DFT results

compound  symmetry  theory  electronic DOS at the Fermi energy [per eV per atom]
AgPrSn  P63mc  DFT-r2SCAN  0.13
C2Hf4InZn  P-6m2  DFT-r2SCAN  0.41